Calculated properties

Bi2SeSTe (Cm, monoclinic)
functional: r²SCAN
remark: doubtful: it includes the strain energy of another functional's geometry
mixing energy relative to Bi2Se2Te and Bi2S2Te in the R-3m structure: 0.680 meV per atom